rev-vdW-DF2 predicts that GaO (space group P63/mmc) has a cell volume per atom of 13 Å³ per atom.

r2SCAN+rVV10 predicts that ReBr3 (space group R-3m) has a net magnetization of 0.0 μB/atom.